According to LAK on r2SCAN geometries, an In atom (bonded to 5 O at 2.06 to 2.40 Å) in reduced-density amorphous InGaZnO4 (ρ = 5.53 g cm⁻³) (defect-free, quenched sample 6) (remark: such values missed their lab check, which had only other elements; a learned potential made the glass) has a ¹¹⁵In quadrupole coupling C_Q (eQV_zz/h) of -306 MHz.
According to r²SCAN, an In atom (bonded to 6 O at 2.09 to 2.52 Å) in amorphous In2O3 (defect-free, quenched sample 2) (remark: such values missed their lab check, which had only other elements; a learned potential made the glass) has a ¹¹⁵In quadrupole coupling C_Q (eQV_zz/h) of 323 MHz and a η_Q of 0.24.